Calculated properties

- Sr₄Se₃S (Pm3̄m, cubic): DFT (PBE) (remark: doubtful: it includes the strain energy of another functional's geometry) mixing enthalpy with respect to Fm3̄m SrSe and Fm3̄m SrS 10.36 meV/atom